M05 gives neutral Sb_Ga (next to 4 P) in ordered In0.4Ga0.6P0.6Sb0.4 (Cm, No. 8) (30-atom supercell) a calculated largest energy gap near the Fermi level of 0.966 eV and a calculated highest occupied to lowest unoccupied eigenvalue gap of 0.966 eV.